| Formula | Space group | Functional | Remark | Electronic DOS in a window of about ±0.4 eV centered on the Fermi energy [states/eV per atom] |
|---|---|---|---|---|
| intermetallic InGa | Pm-3m, cubic | DFT (r2SCAN) | doubtful | 0.463 |